r2SCAN+rVV10 gives Ca₂CuZn in R3m, No. 160 a layer strain when freed of 0.6 %, a layer spacing in the crystal of 7.12 Å and a shortest contact between layers of 4.12 Å.

r2SCAN+rVV10 predicts that TaSiTe in P4/nmm, No. 129 has a layer strain when freed of 0.0 %, a layer spacing in the crystal of 10.18 Å and a shortest contact between layers of 4.18 Å.

r2SCAN+rVV10 predicts that BaCaNiZn in R3m, No. 160 has a layer strain when freed of 0.0 %, a layer spacing in the crystal of 7.79 Å and a shortest contact between layers of 4.50 Å.

r2SCAN+rVV10 predicts that Ag2AuS2 in I4/mmm has a layer strain when freed of -0.4 %, a layer spacing in the crystal of 7.69 Å and a shortest contact between layers of 3.09 Å.